Calculated properties

crystal  functional  remark  ionic part of the static dielectric constant
non-crystalline In-Ga oxide with In and Ga in a 2:1 molar ratio  r²SCAN  a learned potential made the glass; sensitive to soft modes  11.0
amorphous indium-gallium-zinc oxide with a cation ratio of In:Ga:Zn = 5:1:3  r²SCAN  a learned potential made the glass; sensitive to soft modes  10.4
non-crystalline In-Zn oxide with In and Zn in a 2:1 molar ratio  r²SCAN  a learned potential made the glass; sensitive to soft modes  10.2
amorphous indium-gallium-tin oxide with a cation ratio of In:Ga:Sn = 4:1:1  r²SCAN  a learned potential made the glass; not checked against measurements; sensitive to soft modes  11.9
amorphous indium-gallium-zinc oxide with a cation ratio of In:Ga:Zn = 3:1:2  r²SCAN  a learned potential made the glass; sensitive to soft modes  10.0
non-crystalline In-Si oxide with In and Si in a 14:1 molar ratio  r²SCAN  a learned potential made the glass; not checked against measurements; sensitive to soft modes  11.2